First-principles data

Q: What does r²SCAN give for WFe2Ir [P4/mmm]?
A: The bandwidth of hyperbolic dispersion is 0.00 eV and the average interband ε₂ between 800 and 2500 nm is 47.

Task: estimate the r²SCAN result for PdAg [No. 187].
Answer: bandwidth of hyperbolic dispersion 0.00 eV and average interband ε₂ between 800 and 2500 nm 19

Q: What does r²SCAN give for Ti5AlSb3 [No. 193]?
A: The bandwidth of hyperbolic dispersion is 0.00 eV and the average interband ε₂ between 800 and 2500 nm is 43.

Task: estimate the r²SCAN result for Mg3ZnGa2 [No. 65].
Answer: bandwidth of hyperbolic dispersion 0.00 eV and average interband ε₂ between 800 and 2500 nm 30

Q: What does r²SCAN give for ScNi2In [No. 194]?
A: The bandwidth of hyperbolic dispersion is 0.00 eV and the average interband ε₂ between 800 and 2500 nm is 29.

Task: estimate the r²SCAN result for CaPd2Zn [No. 166].
Answer: bandwidth of hyperbolic dispersion 0.21 eV and average interband ε₂ between 800 and 2500 nm 16

Task: estimate the r²SCAN result for Nb2FePd [No. 123].
Answer: bandwidth of hyperbolic dispersion 0.00 eV and average interband ε₂ between 800 and 2500 nm 59

Task: estimate the r2SCAN+rVV10 result for Sr2CaPt [No. 63].
Answer: bandwidth of hyperbolic dispersion 0.00 eV and average interband ε₂ between 800 and 2500 nm 32